Compound	Symmetry	System	Functional	Remark	γ_surf [J/m^2]
AsFeMn2	F-43m	(110)-oriented surface, thickness t = 4.0 Å	DFT (LDA)	doubtful: it includes the strain energy of another functional's geometry	2.21
NbSn2	I4/mmm	(001)-oriented surface, thickness t = 9.3 Å	PET-OMat-S (machine-learned potential)	-	0.82
Ca2Cr3O8	C2/m	(110)-oriented surface, thickness t = 15.3 Å	DFT-r2SCAN	doubtful: it includes the strain energy of another functional's geometry	0.86
AlAs3Ga2	Cc	(010)-oriented surface, thickness t = 10.4 Å	DFT (LDA)	doubtful: it includes the strain energy of another functional's geometry	0.71
C4HfNb2V	I4/mmm	(100)-oriented surface, thickness t = 6.6 Å	DFT-HSE06	doubtful: it includes the strain energy of another functional's geometry	1.43
K2Na2HgAs2	R-3m	(11-20) surface, 8.0 Å film	BLYP	doubtful: it includes the strain energy of another functional's geometry	0.28
magnesium sesquicarbide (Mg2C3)	C2/m	(100)-oriented surface, thickness t = 14.0 Å	mBEEF	-	1.67
Co5Cr	Amm2	(010)-oriented surface, thickness t = 6.1 Å	MACE-MPA-0 (machine-learned potential)	-	2.68
Br4I2K2Ti	C2/m	(001)-oriented surface, thickness t = 18.7 Å	DFT-r2SCAN	-	0.07
potassium bismuth sulfide (KBiS2)	P-3m1	(10-10)-oriented surface, thickness t = 7.0 Å	TPSS	doubtful: it includes the strain energy of another functional's geometry	0.25
Mg6Y2Zr	P6/mmm	(11-20)-oriented surface, thickness t = 8.9 Å	PET-OMat-S (machine-learned potential)	-	0.81
GaPd2RhSc4	R-3m	(10-10)-oriented surface, thickness t = 6.7 Å	DFT-HSE06	doubtful: it includes the strain energy of another functional's geometry	1.54
Ca2S6SnZr	P21/c	(010)-oriented surface, thickness t = 14.0 Å	PET-OMAD-S (machine-learned potential)	-	0.58
AlAs3In2	C2	(100)-oriented surface, thickness t = 12.6 Å	HSE12	doubtful: it includes the strain energy of another functional's geometry	0.67
AuHfIn	P-6m2	(11-20)-oriented surface, thickness t = 4.7 Å	BEEF-vdW	doubtful: it includes the strain energy of another functional's geometry	0.95
half-Heusler LuPtSb	F-43m	(110)-oriented surface, thickness t = 6.8 Å	HISS	doubtful: it includes the strain energy of another functional's geometry	1.37
Bi3InSe6	P21/m	(010)-oriented surface, thickness t = 4.1 Å	DFT-PBEsol	-	0.22
Cd2Zn3S4Se	Imm2	(100) surface, 7.9 Å film	DFT (LDA)	doubtful: it includes the strain energy of another functional's geometry	0.59
Cl6RbW	R-3m	(11-20)-oriented surface, thickness t = 4.7 Å	PET-MAD-S 1.6 (machine-learned potential)	-	0.06
trimanganese silicide (Mn3Si)	Pmmn	(100)-oriented surface, thickness t = 4.1 Å	HISS	doubtful: it includes the strain energy of another functional's geometry	0.96
Na2PtSe2	Cmc21	(100)-oriented surface, thickness t = 7.4 Å	rev-vdW-DF2	doubtful: it includes the strain energy of another functional's geometry	0.77
CaIn3Bi2	C2/c	(001) surface, 4.5 Å film	DFT-r2SCAN	-	0.46
YAlN2	Pna21	(010) surface, 10.5 Å film	mBEEF	doubtful: it includes the strain energy of another functional's geometry	1.46
AgCu8	R-3	(10-11)-oriented surface, thickness t = 7.6 Å	PET-MAD-S 1.6 (machine-learned potential)	-	1.84
Y2FeNiGe4	Amm2	(010) surface, 10.2 Å film	DFT-HSE06	doubtful: it includes the strain energy of another functional's geometry	0.56
Ta3W5	P4/mmm	(110)-oriented surface, thickness t = 11.3 Å	DFT-PBEsol	-	3.29
Ni2Pt2W	C2/m	(100)-oriented surface, thickness t = 9.0 Å	DFT-HSE06	doubtful: it includes the strain energy of another functional's geometry	3.10
Mg2PRu2	P4/mbm	(100)-oriented surface, thickness t = 9.0 Å	DFT-PBEsol	-	2.05
FeHf5Mn4	P4/mmm	(101)-oriented surface, thickness t = 12.2 Å	SevenNet-0 (machine-learned potential)	-	2.53
barium tin oxide (BaSnO3)	R-3	(11-20)-oriented surface, thickness t = 8.5 Å	DFT-PBEsol	-	0.74
LaRhGe	C2/m	(001) surface, 10.4 Å film	WC	doubtful: it includes the strain energy of another functional's geometry	1.01
IKO3	P21/m	(010)-oriented surface, thickness t = 6.4 Å	DFT-PBEsol	-	0.20